crystal; case; method; remark; activation barrier relative to the adsorbed reactant [eV]
CH₃CH₂I* dissociation to CH₂CH₂I* and H* on Ru(0001) with 1.9 preadsorbed methylcyclopentadienyl groups per nm²; slab area 1.59 × 10⁻¹⁴ cm² per cell; r²SCAN+rVV10//rev-vdW-DF2; "the same calculation in rev-vdW-DF2 missed its lab check on clean surfaces' barriers; the saddle is mainly another motion than the bond's breaking; further bonds break past the saddle"; 0.07
the reaction H2O2* → OOH* + H* on Ir(111) precovered with 1.9 (MeCp) per nm²; 1.61 nm² cell; RPBE//rev-vdW-DF2; -; 0.48